Calculated properties

Compound & Symmetry & System & Theory & Remark & Result \\
\hline
PtAuSn$_8$ & #5 & neutral Pt-on-Sn antisite (site 2 of 2), 30 atoms per supercell & r²SCAN & - & average outward relaxation of the first-neighbor shell around the defect -0.102 Å; largest displacement of a host atom 0.933 Å \\
ZrNbF$_6$ & #225 & neutral Nb vacancy, 32 atoms per supercell & r²SCAN & - & average outward relaxation of the first-neighbor shell around the defect 0.143 Å; largest displacement of a host atom 0.143 Å \\
Ti$_2$CN & #166 & neutral N vacancy, 28 atoms per supercell & GGA-PBE & - & average outward relaxation of the first-neighbor shell around the defect 0.083 Å; largest displacement of a host atom 0.087 Å \\
Al$_2$BAs$_3$ & #156 & neutral As-on-Al antisite (site 2 of 2), 24 atoms per supercell & GGA-PBE & - & average outward relaxation of the first-neighbor shell around the defect 0.127 Å; largest displacement of a host atom 0.137 Å \\
Sc$_2$GaAlO$_6$ & #146 & neutral Al-on-Ga antisite, 40 atoms per supercell & GGA-PBEsol & - & average outward relaxation of the first-neighbor shell around the defect -0.057 Å; largest displacement of a host atom 0.066 Å \\
B3 zinc oxide & - & neutral Zn vacancy, 32 atoms per supercell & GGA-PBE & - & average outward relaxation of the first-neighbor shell around the defect 0.207 Å; largest displacement of a host atom 0.207 Å \\
ScGa$_3$O$_6$ & #8 & neutral O vacancy (next to 3 Ga), 30 atoms per supercell & GGA-PBE & - & average outward relaxation of the first-neighbor shell around the defect -0.189 Å; largest displacement of a host atom 0.365 Å \\
ordered Mg$_{0.2}$Zn$_{0.8}$O & #82 & neutral Zn vacancy, 30 atoms per supercell & GGA-PBEsol & - & average outward relaxation of the first-neighbor shell around the defect 0.208 Å; largest displacement of a host atom 0.221 Å \\
CdZn2O3 & P63mc & neutral O vacancy (next to 1 Cd and 3 Zn), 36-atom cell & GGA-PBEsol & - & average outward relaxation of the first-neighbor shell around the defect -0.159 Å; largest displacement of a host atom 0.479 Å \\
Be$_5$O$_4$S & #160 & neutral O vacancy (site 3 of 4), 40 atoms per supercell & GGA-PBEsol & - & average outward relaxation of the first-neighbor shell around the defect 0.007 Å; largest displacement of a host atom 0.060 Å \\
Pt2S2SeTe & P3m1 & neutral S vacancy (site 2 of 2), 24-atom cell & rev-vdW-DF2 & - & average outward relaxation of the first-neighbor shell around the defect 0.033 Å; largest displacement of a host atom 0.142 Å \\
HfZrN$_2$I$_2$ & #160 & neutral Zr vacancy, 24 atoms per supercell & PBE+D3(BJ) & - & average outward relaxation of the first-neighbor shell around the defect 0.170 Å; largest displacement of a host atom 0.181 Å \\
ordered Mg$_{0.75}$Zn$_{0.25}$O & #111 & neutral Zn vacancy, 32-atom supercell at -1% (001) epitaxial strain & GGA-PBE & - & average outward relaxation of the first-neighbor shell around the defect 0.272 Å; largest displacement of a host atom 0.272 Å \\
Au3AgIn & P3m1 & neutral Au vacancy (next to 2 Ag, 6 Au and 3 In), 30-atom cell & r²SCAN & - & average outward relaxation of the first-neighbor shell around the defect -0.158 Å; largest displacement of a host atom 0.371 Å \\
HfMoSe3Te & P3m1 & neutral Te_{Hf}, supercell size: 24 atoms & r²SCAN+rVV10 & - & average outward relaxation of the first-neighbor shell around the defect 0.193 Å; largest displacement of a host atom 0.235 Å \\
Ga$_2$Al$_2$N$_3$As & #6 & neutral Al vacancy (3-fold site), 32 atoms per supercell & GGA-PBEsol & doubtful: the result may have an error that comes from the set-up or the analysis & average outward relaxation of the first-neighbor shell around the defect 0.371 Å \\
Sc$_3$InAl$_2$Sb$_6$ & #99 & neutral Al vacancy (site 1 of 2), 48 atoms per supercell & GGA-PBE & - & average outward relaxation of the first-neighbor shell around the defect 0.143 Å; largest displacement of a host atom 0.225 Å \\
GeSb2Se2Te2 & R3m & neutral Se vacancy (6-fold site), 28-atom cell & rVV10 & - & average outward relaxation of the first-neighbor shell around the defect -0.067 Å; largest displacement of a host atom 0.127 Å \\
IrCo$_3$ & #187 & neutral Co vacancy (next to 12 Co), 36 atoms per supercell & GGA-PBEsol & - & average outward relaxation of the first-neighbor shell around the defect -0.009 Å; largest displacement of a host atom 0.043 Å \\
ordered Si$_{0.0625}$Ge$_{0.9375}$ & #156 & neutral Ge vacancy (site 12 of 15), 48 atoms per supercell & GGA-PBEsol & - & average outward relaxation of the first-neighbor shell around the defect -0.444 Å; largest displacement of a host atom 0.450 Å \\
ordered MgS$_{0.5}$Se$_{0.5}$ & #160 & neutral S vacancy (site 1 of 2), 32 atoms per supercell & r²SCAN & - & average outward relaxation of the first-neighbor shell around the defect -0.143 Å; largest displacement of a host atom 0.314 Å \\
ordered Hf$_{0.5}$Ti$_{0.5}$C & #166 & neutral Hf vacancy, 28 atoms per supercell & GGA-PBE & - & average outward relaxation of the first-neighbor shell around the defect 0.070 Å; largest displacement of a host atom 0.072 Å \\
HfZr$_2$CN$_2$ & #156 & neutral Hf-on-Zr antisite (next to 3 C and 3 N), 24 atoms per supercell & r²SCAN & - & average outward relaxation of the first-neighbor shell around the defect -0.027 Å; largest displacement of a host atom 0.036 Å \\
Ba$_2$AgAuBi$_2$ & #187 & neutral Bi vacancy (next to 3 Ag), 24 atoms per supercell & LDA & - & average outward relaxation of the first-neighbor shell around the defect -0.069 Å; largest displacement of a host atom 0.069 Å \\